Calculated properties

Task: estimate the SCAN+rVV10 result for the (001) face of orthorhombic La2Mg [No. 63] (14.3 Å thick film) (remark: doubtful: it includes the strain energy of another functional's geometry).
Answer: surface energy 0.88 J/m2

Q: What does r²SCAN+SOC give for the (001) face of orthorhombic Pt5RhTa6 [No. 71] (11.8 Å thick film) (remark: doubtful: it includes the strain energy of another functional's geometry)?
A: The surface energy is 2.79 J/m2.

Q: What does DFT (PBEsol) give for the (001) face of tetragonal Sc4AsSe4 [No. 87] (5.4 Å thick film)?
A: The surface energy is 0.45 J/m2.

Q: What does PET-OMat-S (machine-learned potential) give for the (110) face of tetragonal CaSr2BN3 [No. 123] (10.4 Å thick film)?
A: The surface energy is 0.45 J/m2.

Task: estimate the HSE06 hybrid DFT result for the (11-20) face of rhombohedral V2NbC2 [No. 166] (6.0 Å thick film) (remark: doubtful: it includes the strain energy of another functional's geometry).
Answer: surface energy 3.44 J/m2

Task: estimate the SG4 result for the (010) face of orthorhombic ZnCd2S2Te [No. 44] (8.4 Å thick film) (remark: doubtful: it includes the strain energy of another functional's geometry).
Answer: surface energy 0.32 J/m2

Task: estimate the DFT (PBEsol) result for the (010) face of monoclinic Ga2IrSr2 [No. 12] (4.3 Å thick film).
Answer: surface energy 0.71 J/m2

Task: estimate the BEEF-vdW result for the (11-20) face of trigonal Sn4InCu2Au [No. 164] (10.8 Å thick film) (remark: doubtful: it includes the strain energy of another functional's geometry).
Answer: surface energy 0.51 J/m2

Q: What does DFT (PBEsol) give for the (001) face of monoclinic AlCsSe2 [No. 15] (5.5 Å thick film)?
A: The surface energy is 0.44 J/m2.

Task: estimate the DFT (PBEsol) result for the (10-10) face of hexagonal CuAu5 [No. 189] (4.2 Å thick film).
Answer: surface energy 1.33 J/m2

Q: What does r²SCAN+D3(BJ) give for the (010) face of orthorhombic Ag2Te3 [No. 71] (8.7 Å thick film)?
A: The surface energy is 0.61 J/m2.

Q: What does r2SCAN meta-GGA give for the (10-11) face of rhombohedral Cu7Nb6 [No. 166] (8.4 Å thick film)?
A: The surface energy is 2.29 J/m2.

Task: estimate the DFT (PBEsol) result for the (100) face of tetragonal ordered GaP0.2As0.8 [No. 119] (4.0 Å thick film).
Answer: surface energy 0.58 J/m2

Q: What does TM give for the (10-10) surface of SrNiSi2 [R-3m] (4.5 Å film) (remark: doubtful: it includes the strain energy of another functional's geometry)?
A: The surface energy is 1.33 J/m2.

Q: What does MACE-MPA-0 (machine-learned potential) give for the (101) face of tetragonal Al3Zr5 [No. 140] (7.2 Å thick film)?
A: The surface energy is 1.61 J/m2.

Q: What does r2SCAN meta-GGA give for the (100) face of monoclinic Ti2TaSi3 [No. 10] (8.4 Å thick film)?
A: The surface energy is 1.86 J/m2.